First-principles data

monoclinic zirconium dioxide [P2₁/c, monoclinic], Os_Zr center, charge +3, spin 1/2, about C1 symmetry, nucleus: Zr with 7 O at 2.04 to 2.30 Å, 3.48 Å from the atom with the most spin; PBEsol on HSE06 geometries (remark: not checked against measurements); ⁹¹Zr quadrupole coupling constant CQ: -35.6 MHz
HfZrO4 [Pc], Ga on Hf's site next to La on Hf's site, polar orthorhombic phase, Hf and Zr in alternate (001) planes, charge -1, spin 1/2, about C1 symmetry, nucleus: Zr with 7 O at 2.05 to 2.24 Å, 2.24 Å from the atom with the most spin; DD-PBE0 on HSE06 geometries (remark: this charge is never the stable one); ⁹¹Zr quadrupole coupling constant CQ: -18.4 MHz; Voronoi atomic spin population ρ: -0.014 electrons